First-principles data

Compound; Space group; Case; Theory; Near-Fermi-level density of states (DOS, window half-width ≈ 0.4 eV) [states/eV per atom]
BaSrAu₃Al₄As; No. 115; 2 + 2 superlattice; TM; 0.482